Computed values

Nb₆CuGe [#200]
functional: DFT-r2SCAN
net spin moment: 0.0 μB per atom

Tl₂Ba₂O₅ [#62]
functional: DFT-r2SCAN
net spin moment: 0.0 μB per atom

RbGaF₄ [#127]
functional: r2SCAN+rVV10
net spin moment: 0.0 μB per atom

platinum difluoride (PtF₂) [#136]
functional: DFT-r2SCAN
net spin moment: 0.0 μB per atom

LaTe₂O₅Cl [#38]
functional: r2SCAN+rVV10
net spin moment: 0.0 μB per atom

Ac₂Zr₃O₉ [#165]
functional: DFT-r2SCAN
net spin moment: 0.0 μB per atom

CaAgVO4 [Cmcm]
functional: r2SCAN+rVV10
net spin moment: 0.0 μB per atom

Sr6HgIn4 [P4/mmm]
functional: DFT-r2SCAN
net spin moment: 0.0 μB per atom